Calculated properties

Task: estimate the r²SCAN+rVV10 result for the removal of one surface atom as SiF2(g) on initially clean Si(111)-(2×2) adatom–rest-atom surface after adsorption of 2.6 F atoms per nm² (periodic surface cell, 1.53 nm² in area) (remark: not checked against measurements; a rebuilt layer, which a real surface needn't reach; an upper bound).
Answer: E_removal (easiest site found, any ligands from the surface) 3.86 eV

Q: What does RPBE//r²SCAN+rVV10 give for the removal of one surface atom as GeO(g) on Ge(111), with one Cl on each top Ge atom, after adsorbing 7.2 O per nm² (1.25 nm² cell) (remark: not checked against measurements; a rebuilt layer, which a real surface needn't reach; an upper bound)?
A: The E_removal (easiest site found, any ligands from the surface) is 2.50 eV.